At the DFT-r2SCAN level, a Zn atom (bonded to 4 O; 3.80 Å from the defect) at interstitial H (charge -1; as H on metal; nearest metals In at 1.7 Å, Zn at 3.2 Å, Ga at 3.4 Å, Ga at 3.7 Å and Zn at 3.8 Å) in amorphous InGaZnO4 of low density (4.75 g/cm³) (remark: such values missed their lab check; a learned potential made the glass; usually not the lowest form at this charge; the sign means little, as η is near 1) shows an electric quadrupole interaction constant C_Q(⁶⁷Zn) of -17.8 MHz and a quadrupolar asymmetry parameter ηQ of 0.95.